Simulation summary

rhombohedral ordered Cd0.2Hg0.8S (space group R3m) / MACE-MPA-0 (machine-learned potential) / volume: 27.0 A^3/atom